Ba₂Ir₅B₄ (space group Fmmm)
functional: DFT (r2SCAN)
ρ_calc: 12.71 g/cm³
formation energy with respect to competing phases: 11 meV per atom
E_coh per atom: 6.40 eV per atom
total DOS at the Fermi energy: 0.36 per eV per atom